We ran HISS on an O monovacancy next to 2 Al substituted for 2 Hf near the interface of amorphous In2O3 capped with amorphous HfO2 (distance from interface 1 into the amorphous HfO2: 2.0 Å) (remark: one site in one model; a metastable level in HSE06; the defect moves or rebonds away from this site; includes a wider rearrangement of the stack; involves a charge at which the stack's own anions bond to each other; the same calculation in HSE06 missed its lab check) and found that its (+2/+1) charge transition level above the VBM of amorphous In2O3 is 2.26 eV.